Within B3LYP-D4/C-PCM, the aqueous cleavage of the Ge-H bond of GeH(GeH3)F-H (a cluster model of germanium) by HF2⁻ (3 further explicit waters, etchant at 1 mol/L, direct path with no adduct) (remark: this method missed its lab check; ωB97M-V's barriers for Ge and SiGe are far above those from measured etch rates) is found to have a Gibbs free energy rise ΔG (25 °C, between the two barrier-defining points of ωB97M-V) of 132.1 kJ mol⁻¹.